Within PBE, PtPdAu₂ in P2/m, monoclinic is found to have a N(E) within ~0.4 eV of EF of 0.671 states/eV per atom.

Within r2SCAN, PdNiSi₂ (001) in P2₁/m, monoclinic (slab thickness = 5.9 Å) is found to have a N(E) within ~0.2 eV of EF of 0.500 states/eV per atom.

Within PBEsol, a film with its surfaces parallel to the (110) planes of Mn₂PdNi (roughly 8 angstroms thick, using the ordered phase's crystallographic axes, outermost manganese atoms replaced by chromium) is found to have a magnetization M of 2.0 Bohr magnetons per atom.

Within PBE, PtCoNi₆ in P4/mmm, tetragonal is found to have an average volume per atom of 12 A^3/atom.